Calculated properties

A Br atom (bonded to B; accepting an H bond from O; one of 3 alike) of intact adsorbed BBr3 on silanol-terminated SiO2 (α-cristobalite, (101) face) with 4.9 single ≡Si–OH sites per nm² (adsorbed at a surface density of 0.61 × 10¹⁴ per cm²) was studied in r2SCAN on r2SCAN+rVV10 geometries, where its Bader atomic charge q(Br) in the electronic ground state equals -0.58 e, its q_Bader(Br) with the core hole (hole charge included) equals 0.11 e, its adsorbate's uptake of Bader electrons in response to core ionisation (overstates the charge transfer) equals 0.10 and its initial-state ΔBE(Br 3d5/2) range across like atoms (max − min) equals 0.35 eV.
Within rev-vdW-DF2, AlH2Cp adsorbed on Al-terminated Al3Ti(110) is found to have a shortest Al_ads–Al_surf distance of 2.62 Å, a nearest-neighbour Al_ads–Ti_surf distance of 2.64 Å, a nearest-neighbour H_ads–Al_surf distance of 1.76 Å, a d_Al–C of the adsorbed species of 2.13 Å, a maximum C-C bond length within the adsorbate of 1.44 Å and a d_Al–H of the adsorbed species of 1.80 Å.